Computed values

When the v(O)-v(O) complex in m-HfO2 (O sites with 4 Hf ligands, mean bond length 2.20 Å, and 4 Hf ligands, mean bond length 2.20 Å, net spin moment 0 μB when the charge is -2 and 1 μB when it is -3) is calculated with HISS (remark: the spin is unsure; a lower electronic state was found; such values missed their lab check), the relaxation energy in charge state -2, from the equilibrium geometry of charge state -3 is 0.61 eV, the electron–phonon coupling strength (Huang–Rhys factor) in charge state -2, from the geometry of charge state -3 is 14, the effective vibrational quantum ħΩ at charge -2 along the generalized coordinate Q between charge states -2 and -3 is 30 meV, the relaxation energy in charge state -3, from the equilibrium geometry of charge state -2 is 0.57 eV, the electron–phonon coupling strength (Huang–Rhys factor) in charge state -3, from the geometry of charge state -2 is 13 and the effective vibrational quantum ħΩ at charge -3 along the generalized coordinate Q between charge states -2 and -3 is 29 meV.

When a surface Al atom (bonded to 3 O, and to 2 O of the adsorbate; 0.5 Å below the adsorbate-free surface's top heavy atom) beside reacted acetylacetone (enol) (split into C5H7O2 (on Al) and H (on O)) on bare a-Al2O3 surface (surface coverage 0.90 nm⁻²) is calculated with HSE06 ΔSCF on r²SCAN+rVV10 geometries (remark: one small patch, and a learned potential made the glass; its calibration, in a metal, may not carry over; other products may be lower), the Al 2p3/2 core-level binding energy (CLBE, from the surface's pre-adsorption vacuum level, aligned to one measured peak) is 79.95 eV.

When NH* → H* + N* on NH-precovered Ir(211) (9.1 NH/nm²) (surface cell area 1.09 nm²) is calculated with harmonic transition-state theory on rev-vdW-DF2 (remark: this method missed its lab check on clean surfaces' barriers; the layer rearranges into a higher form than its reference, and a lower one may exist; the barrier may be too high, as the path starts above the reactants' lowest state), the log10 of the reverse rate coefficient in s⁻¹ per surface site at 300 °C, for unit coverages of the reacting species is 6.6.

We ran DFT (r2SCAN) on a Ga atom (bonded to 5 O; 3.59 Å from the defect) at an O vacancy (charge 0; the missing O was bonded to 3 Ga; nearest metals Ga at 1.6 Å, Ga at 1.7 Å, Ga at 2.1 Å, Zn at 2.8 Å and Ga at 3.0 Å) in amorphous gallium zinc oxide with an atomic Ga:Zn ratio of 5:1 (remark: not checked against measurements; a learned potential made the glass; with the core hole its sign may differ) and found that its initial-state contribution to the Ga 1s binding energy shift from the average over Ga atoms in the defect-free film is -0.12 eV and its Ga 1s binding energy shift in the initial-state approximation, relative to the same atom without the defect is -0.07 eV.